Calculated properties

Task: estimate the the study of doping limits (r2SCAN, against HSE06's band edges) result for Y(SH)S [P21/m].
Answer: n-type Fermi-level limit below E<sub>C</sub> 1.21 eV and E<sub>F</sub> − E<sub>V</sub> at the p-type doping limit 0.41 eV